## tetragonal HgCaC4N4S4 [I-4, no. 82]
DFT-r2SCAN results
remark: doubtful: two programs disagree under PBEsol
unit-cell parameter c: 4.003 Å